DFT results

Q: What does r2SCAN+rVV10 give for monoclinic Fe4S2Se3Sn [P21/m, No. 11]?
A: The E_form is -0.4 eV per atom.

Q: What does r2SCAN meta-GGA give for tetragonal barium titanate [P4mm, No. 99]?
A: The E_form is -3.4 eV per atom.
Experiment gives it a formation enthalpy of -1659.8 kJ/mol (298 K).

Q: What does r2SCAN meta-GGA give for rhombohedral Mg2O4Pb [R3m, No. 160]?
A: The E_form is -2.1 eV per atom.

Q: What does r2SCAN+U give for Ba2BiFeO6 [Fm-3m]?
A: The E_form is -2.2 eV per atom.

Q: What does r2SCAN meta-GGA give for trigonal C3CrHf4P2 [P-3m1, No. 164]?
A: The E_form is -1.1 eV per atom.

Q: What does r2SCAN+rVV10 give for trigonal Pd5Te4 [P321, No. 150]?
A: The E_form is -0.3 eV per atom.

Task: estimate the r2SCAN meta-GGA result for tetragonal AgCrIr2 [P4/mmm, No. 123].
Answer: E_form -0.1 eV per atom

Q: What does r2SCAN meta-GGA give for monoclinic BW4Y [P21/m, No. 11]?
A: The E_form is -0.1 eV per atom.

Task: estimate the r2SCAN meta-GGA result for tetragonal CuNiV2 [P4/nmm, No. 129].
Answer: E_form -0.1 eV per atom

Task: estimate the r2SCAN+rVV10 result for AuSiNS [P21/c].
Answer: E_form -0.6 eV per atom

Task: estimate the r2SCAN+rVV10 result for HfMo2O6 [P21/c].
Answer: E_form -2.7 eV per atom

Task: estimate the r2SCAN+rVV10 result for CrIr2O7 [P21/c].
Answer: E_form -1.2 eV per atom

Q: What does r2SCAN+rVV10 give for monoclinic AsGeSbSe5 [C2, No. 5]?
A: The E_form is -0.2 eV per atom.

Task: estimate the r2SCAN meta-GGA result for TiNb2O3 [P4/mmm].
Answer: E_form -2.4 eV per atom

Task: estimate the r2SCAN+rVV10 result for monoclinic Se5Ta2 [P21/m, No. 11].
Answer: E_form -0.8 eV per atom

Task: estimate the r2SCAN+U result for monoclinic BeF6Mn2 [C2/c, No. 15].
Answer: E_form -3.1 eV per atom

Task: estimate the r2SCAN meta-GGA result for Ge3Se4 [P-1].
Answer: E_form -0.3 eV per atom

Q: What does r2SCAN meta-GGA give for Al3Si [Pm-3m]?
A: The E_form is 0.2 eV per atom.

Task: estimate the r2SCAN meta-GGA result for rhombohedral F6PdSn [R-3, No. 148].
Answer: E_form -2.2 eV per atom

Task: estimate the r2SCAN+rVV10 result for triclinic Au2SiTe3 [P-1, No. 2] (non-spin-polarized).
Answer: E_form 0.0 eV per atom

Q: What does r2SCAN meta-GGA give for W3Re2B4C3 [P3m1]?
A: The E_form is -0.3 eV per atom.

Q: What does r2SCAN+U+rVV10 give for tetragonal FeO6SnTi [P42nm, No. 102]?
A: The E_form is -2.1 eV per atom.

Q: What does HSE06+D3 give for orthorhombic S2Sb2Se [Pnma, No. 62]?
A: The E_form is -0.3 eV per atom.

Q: What does r2SCAN+rVV10 give for orthorhombic Nb2O5Sn2 [Immm, No. 71]?
A: The E_form is -2.0 eV per atom.

Task: estimate the r2SCAN meta-GGA result for Cu2ScAlO4 [P312].
Answer: E_form -2.4 eV per atom

Q: What does r2SCAN meta-GGA give for trigonal Mo13N20V6 [P-31m, No. 162]?
A: The E_form is -0.7 eV per atom.

Task: estimate the r2SCAN meta-GGA result for ThMnFeAl2 [I-4m2].
Answer: E_form -0.2 eV per atom

Q: What does r2SCAN meta-GGA give for monoclinic CCu2ScW [C2/m, No. 12]?
A: The E_form is -0.2 eV per atom.

Q: What does r2SCAN+rVV10 give for trigonal AsGaInSb [P3m1, No. 156]?
A: The E_form is -0.2 eV per atom.

Q: What does r2SCAN+rVV10 give for monoclinic Mg3N5PSi [P21, No. 4]?
A: The E_form is -1.3 eV per atom.

Task: estimate the r2SCAN+rVV10 result for orthorhombic F7RuZn [P212121, No. 19].
Answer: E_form -2.2 eV per atom

Q: What does r2SCAN meta-GGA give for Cu4MoO5 [P42nm]?
A: The E_form is -1.1 eV per atom.